Simulation summary

When Cs3MgInSn3 in P21/m is calculated with HSE06, the theoretical band gap is 0.8 eV.